Calculated properties

SiH2Cl2 on the bare GaSb(110) surface, coverage 0.63 per nm², reacted: split into SiH2Cl (on Sb) and Cl (on Ga), 1 Si-Cl bond opened
functional: ωB97M-V//r²SCAN+rVV10
remark: the same calculation in r2SCAN+rVV10 missed its lab check; other products may be lower
reaction energy for chemisorption from the gas, with reaction at the surface (negative = exothermic): -1.00 eV

isolated arsenic adatom on an unsupported 2H-MoS2 monolayer
functional: rev-vdW-DF2
remark: the same atoms are lower as another defect; not checked against measurements
charge-neutral formation energy relative to the elemental solid of As: 2.54 eV

β-Si3N4(0001) covered with NH2 (6.0 nm⁻²) and NH (6.0 nm⁻²), band of the antisymmetric Si-C stretch of CH3 bonded to Si (mixed with the rock of CH3 bonded to Si; skeletal bend at Si bonded to two C and two N; the higher in wavenumber of 2 such; one mode per cell) at the reacting site after the step N-H* + SiMe3(NMe2) → N-SiMe2(NMe2)* + CH4, 1.5 nm² cell
functional: rev-vdW-DF2
remark: the product may have lower forms
average bond length for the stretching mode: 1.882 Å

monoclinic zirconia, Ga on the Zr site (GaZr), charge +1, spin 1, about C1 symmetry, nucleus: Zr with 7 O at 2.06 to 2.27 Å, 3.72 Å from the atom with the most spin
functional: r²SCAN on HSE06 geometries
remark: a lower, rearranged state exists; the isotropic part is numerically unsure by about 3 MHz; the isotropic part lacks core polarization; in a test radical the isotropic part was over 25% off the all-electron value
isotropic ⁹¹Zr HFCC: 6.58 MHz

[Ag(C3H3O4)(H2O)2](aq), distorted T-shaped, singlet, ligand bound by 1 carboxyl O, protonated at carboxyl O; ligand, in any protonation state: malonate
functional: B3LYP-D4/C-PCM with no outer waters
highest vibrational wavenumber in the harmonic approximation: 3842 cm-1

β-Ga2O3 (space group C2/m), Fe on Ga's site next to Hf on Ga's site, charge +1, spin 5/2, on the Ga site with 6 O at a mean 2.00 Å and the Ga site with 6 O at a mean 2.00 Å, about C1 symmetry, nucleus: Hf with 6 O at 2.01 to 2.15 Å, part of the defect, 3.13 Å from the atom with the most spin
functional: hybrid DFT (HSE06)
remark: hardly checked against measurements for such a metal; the isotropic part lacks core polarization
¹⁷⁷Hf Fermi contact hyperfine interaction: 1.47 MHz
¹⁷⁷Hf anisotropic hyperfine parameter b (A∥ = a + 2b): 0.11 MHz

bare AlN(10-10), surface Al atom (bonded to 3 N, and to I of the adsorbate; 0.1 Å below the adsorbate-free surface's top heavy atom) beside reacted SiH2I2 (split into H2ISi (on Al and N) and I (on Al)), coverage 1.08 per nm²
functional: PBEsol ΔSCF on r²SCAN+rVV10 geometries
remark: its lab check passed, but had no case like this; its calibration, in a metal, may not carry over; other products may be lower
binding energy Eb of the aluminum 2p3/2 level with respect to the vacuum level of the surface without adsorbates (calibrated to one measured line): 77.74 eV

wurtzite GaN co-doped with Mg (12.5% of cation sites) and Mo (4.17% of cation sites), stress-free, one quasi-random Ga40Mg6Mo2N48 cell, lowest unconstrained path found for polarization reversal in 48 formula units
functional: r²SCAN+rVV10
remark: not checked against measurements
polarization switching barrier: 101.0 meV per formula unit

amorphous In-Zn oxide (In:Zn = 1:5), O atom (bonded to 1 In and 3 Zn; 3.30 Å from the defect) at interstitial H (charge -1; as H on metal; nearest metals In at 1.8 Å, Zn at 2.7 Å, In at 2.8 Å, Zn at 2.9 Å and Zn at 2.9 Å)
functional: DFT (r2SCAN)
remark: such values missed their lab check; a learned potential made the glass; usually not the lowest form at this charge; includes a lasting rearrangement of the glass
¹⁷O C_Q: -1.64 MHz
EFG asymmetry parameter η: 0.62

thermal ALD of TiSi2 on Si/Ti-terminated C54-TiSi2(131) (axes a < b < c) from Ti(N(CH3)2)2Cl2, then SiCl4, then H2, doses: 10 Pa for 2 s then 100 Pa for 10 s then 100 Pa for 10 s, with 5 s purges
functional: a mean-field microkinetic model on rev-vdW-DF2 (worse than guessing on published processes)
remark: this model missed its lab check; growth from the precursor alone may be false; the model has no sink for the precursor's carbon, so any that stays limits growth; saturation is unsure, as dense layers rebuild the surface; no growth of TiSi2, with solid TiN favoured; that may be false, as this functional puts deposition too far uphill; not yet steady
net Si GPC at 100 °C: 0.00 atoms/nm²
net Ti GPC at 100 °C: 0.00 atoms/nm²

aqueous-phase scission of the indium–arsenic bond in In(OH)2(H2O)-AsH2 (a molecular model for InAs) by HF, no further explicit waters, etchant at 1 mol/L, a path on which the metal first binds the new group
functional: LC-ωPBE-D3(BJ)/SMD//B3LYP-D4
remark: this method missed its lab check; the metal has fewer neighbors than in many solids, so may react far more easily than its film; the metal may hold too few waters; ωB97M-V's barriers on metals are below measured ones
free energy of activation ΔG_act (25 °C, max. rise from reactants or any prior minimum, even off-path): 98.3 kJ mol⁻¹
log10(k_Eyring/s⁻¹) per bond at 25 °C with 1 mol/L etchant: -4.4

Ge-Ge bond oxidation of GeH(GeH3)2-GeH3 (germanium cluster model) by H2O2 with NH3 in aqueous solution, 3 further explicit waters, etchant at 1 mol/L, its parts already together, one-step oxidation
functional: LC-ωPBE-D3(BJ)/SMD//B3LYP-D4
remark: this method missed its lab check
Gibbs energy change ΔG for forming the prereaction complex from the separated reactants at 25 °C: 18.7 kJ mol⁻¹
free-energy barrier relative to infinitely separated reactants, 2 Ge-O bonds form, Ge-Ge breaks, O-O breaks, 25 °C: 170.1 kJ mol⁻¹
ΔGPC relative to isolated reactants (T = 25 °C): -317.8 kJ mol⁻¹

unsupported 8-cation-layer (011) slab cleaved from ferroelectric o-Hf0.5Zr0.5O2 (Pca21), polar axis c, Hf and Zr in alternate planes, at -1.5% biaxial strain, bare
functional: r²SCAN+rVV10
remark: this method missed its lab check; it may have no barrier to the lower form; only metastable
cation interlayer relaxation Δd_1,2 vs. bulk (counted from the P+ surface): -23.2 %
cation interlayer relaxation Δd_2,3 vs. bulk (counted from the P+ surface): 11.8 %
cation interlayer relaxation Δd_3,4 vs. bulk (counted from the P+ surface): -3.3 %
cation interlayer relaxation Δd_4,5 vs. bulk (counted from the P+ surface): 13.6 %
cation interlayer relaxation Δd_5,6 vs. bulk (counted from the P+ surface): -16.0 %
cation interlayer relaxation Δd_6,7 vs. bulk (counted from the P+ surface): 13.6 %

hydroxylated α-Al2O3(0001), with 15.3 bridging OH per nm², reaction O-H* + BMe3 → O-BMe2* + CH4 (first ligand exchange), 1.37 nm² cell
functional: HSE06-D3(BJ)//r²SCAN+rVV10
remark: r2SCAN+rVV10 missed its lab check on barriers
barrier height ΔE‡ referenced to the adsorbed reactant state: 1.32 eV
E(TS) − E(separated reactants): 0.77 eV
Ea,rev (from adsorbed products): 2.27 eV
overall kinetic barrier (largest E_later − E_earlier over all pairs of states, counting desorption): 1.32 eV

(100)-oriented orthorhombic Hf0.5Zr0.5O2 on amorphous SiO2, Zr atom (bonded to 6 O at 2.07 to 2.33 Å; 2.1 Å from the defect's centre; 4.0 Å into the orthorhombic Hf0.5Zr0.5O2 from the interface) at an O vacancy (charge 0; 4.5 Å into the orthorhombic Hf0.5Zr0.5O2 from the interface) in a stack
functional: r²SCAN ΔSCF on HSE06 geometries
remark: atoms' shifts narrowly missed their lab check; one small model of the interface; the alloy is an ordered stand-in
Zr 3d core-level binding-energy shift relative to the mean line inside the defect-free orthorhombic Hf0.5Zr0.5O2: -0.99 eV

amorphous In-Zn-O with In:Zn = 1:3, Zn atom (bonded to 4 O; 2.79 Å from the defect) at interstitial H (charge +1; as a hydroxyl; nearest metals Zn at 2.3 Å, Zn at 2.4 Å, Zn at 2.5 Å, Zn at 2.8 Å and In at 3.3 Å)
functional: DFT (r2SCAN)
remark: not checked against measurements; a learned potential made the glass; includes a lasting rearrangement of the glass; without the cell's charged background, about 0.2 eV higher per unit of positive charge; with the core hole its sign may differ
initial-state ΔBE(Zn 1s) vs. the Zn mean in the defect-free film: 0.27 eV
change in the atom's initial-state Zn 1s binding energy on introducing the defect: -0.32 eV

amorphous Ga-Zn oxide (Ga:Zn = 1:1), O atom (neighbours Ga at 1.78 Å (which has 4 O), Ga at 1.78 Å (4 O)), defect-free, quenched sample 1, 1 eV broadening, energy scale calibrated to ZnO's measured peak
functional: r²SCAN with a full core hole
remark: such values missed their lab check; a learned potential made the glass
rising-edge energy at 0.25 Mb in the O K-edge absorption spectrum: 531.68 eV
O K-edge absorption centroid position in the 528–548 eV window: 538.32 eV
O K-edge XAS peak position (only peak): 533.7 eV

amorphous Ga-Zn-O with Ga:Zn = 5:1, O atom (bonded to 3 Ga; 3.66 Å from the defect) at an O vacancy (charge +2; the missing O was bonded to 3 Ga; nearest metals Ga at 2.2 Å, Ga at 2.3 Å, Ga at 2.4 Å, Ga at 2.9 Å and Ga at 3.3 Å)
functional: HSE06 on r²SCAN geometries
remark: such values missed their lab check; a learned potential made the glass
¹⁷O C_Q: 6.18 MHz

Zn impurity in the coherent twin boundary (Σ3 [1-10](111) symmetric tilt) of FCC Ir, substituting for Ir, 5.21 solute atoms per nm²
functional: DFT (r2SCAN)
nearest-neighbour Zn–Ir spacing (minimum): 2.71 Å
Bader-analysis charge state of the zinc solute (negative = electrons gained): 0.67 e
segregation-induced normal expansion of the grain boundary, relative to the undecorated boundary: -0.02 Å

cubic carbon (space group Fd-3m, cubic), substitutional Nb atom (NbC), charge -1, spin 1, about Td symmetry, nucleus: C with 4 C at 1.54 to 1.56 Å, 2.96 Å from the atom with the most spin, mean of 12 alike
functional: r²SCAN on HSE06 geometries
net spin within the atom's Voronoi cell: 0.006 electrons

monoclinic hafnium oxide, pair made of C on the O site and Sr on the Hf site (CO–SrHf), charge -1, spin 1/2, on the O site with 3 Hf at a mean 2.08 Å, about C1 symmetry, nucleus: O with 3 Hf at 2.04 to 2.15 Å, 2.71 Å from the atom with the most spin
functional: DD-PBE0 on HSE06 geometries
isotropic part of the ¹⁷O hyperfine tensor: -10.2 MHz
anisotropic ¹⁷O hyperfine coupling constant b (A∥ = a + 2b): -4.37 MHz
net spin within the atom's Voronoi cell: 0.034 electrons

Si vacancy holding 4 added H near the interface of SiO2 on Si0.75Ge0.25(110) with the in-plane lattice of Si, 2.9 Å into the Si0.75Ge0.25 from interface 1
functional: hybrid DFT (HSE06)
remark: one site in one model; includes a wider rearrangement of the stack; its rebonding leaves an atom further out short of a bond; not checked against measurements
binding energy (positive if bound) relative to 4 separate atoms of interstitial H 9.5 Å into the Si0.75Ge0.25 (Fermi level at the VBM of Si0.75Ge0.25): 5.94 eV
binding energy (positive if bound) relative to 4 separate atoms of interstitial H 9.5 Å into the Si0.75Ge0.25 (Fermi level at mid-gap of Si0.75Ge0.25): 7.73 eV

bare Al(111), band of the antisymmetric Ru-Al stretch of Al bonded to eight Al and Ru (mixed with the motion of the slab's own bonds; one mode per cell) at the reacting site after the step RuCp2 → Ru(C5H5)* + C5H5*, 1.1 nm² cell
functional: rev-vdW-DF2
remark: not checked against measurements; the product may have lower forms; less sure, as it couples to atoms that were held
IR intensity per cell with the field normal to the surface: 0.0 km/mol

zincite (zinc oxide), pair made of Cu on the Zn site and S on the O site (CuZn–SO), charge +1, spin 1, about Cs symmetry, nucleus: O with 4 Zn at 1.95 to 1.98 Å, 5.34 Å from the atom with the most spin, mean of 2 alike
functional: hybrid DFT (HSE06)
net p-electron spin within the atom's projector augmented-wave sphere: 0.019 electrons